Simulation summary

Task: estimate the PBEsol result for MgTi<sub>2</sub>CSn (P4/mmm, No. 123).
Answer: mean atomic volume 15.3 A^3/atom

Q: What does HSE06 give for Al5NPAs3 (Cm)?
A: The effective mass of electrons is 0.45 m_e.

Q: What does HSE06 give for δ′-niobium(III) nitride?
A: The electronic DOS in a window of about ±0.4 eV centered on the Fermi energy is 0.150 states/eV per atom.

Task: estimate the PBEsol result for SnSiGe2 (Pmc21).
Answer: lowest zone-center optical phonon frequency (negative if imaginary) 40.13 cm⁻¹

Q: What does HSE06 give for A15 Ti<sub>3</sub>Pd (remark: doubtful: it includes the strain energy of another functional's geometry)?
A: The heat of formation is -0.36 eV atom⁻¹.

Task: estimate the r2SCAN result for In4C2SSe (I-4).
Answer: effective mass of electrons 0.08 m_e

Q: What does PBEsol+SOC give for NaBVO<sub>4</sub> (I-4, No. 82)?
A: The magnetic moment per atom is 0.14 μ_B/atom.

Task: estimate the PBEsol result for ordered Sc<sub>0.5</sub>Al<sub>0.5</sub>N (R3m, No. 160).
Answer: calculated minimum direct energy gap 3.097 eV

Task: estimate the PBEsol result for NiIn<sub>4</sub> (Pm-3m, No. 221).
Answer: electronic DOS in a window of about ±0.2 eV centered on the Fermi energy 0.534 states/eV per atom, G<sub>H</sub> 19.66 GPa, VRH Young's modulus 53.18 GPa, elastic tensor component C<sub>11</sub> 120.7 GPa, elastic tensor component C<sub>12</sub> 29.80 GPa and elastic tensor component C<sub>44</sub> 10.33 GPa

Task: estimate the PBEsol result for Ga<sub>2</sub>AlNAs<sub>2</sub> (I-4m2, No. 119) (at 5 GPa).
Answer: mean atomic volume 17.5 A^3/atom

Task: estimate the TM result for ordered SnS<sub>0.5</sub>SeTe<sub>0.5</sub> (P3m1, No. 156).
Answer: calculated E<sub>gap</sub> 0.00 eV

Task: estimate the PBEsol result for InGaTe<sub>5</sub> (I-4, No. 82).
Answer: heat of formation -0.20 eV atom⁻¹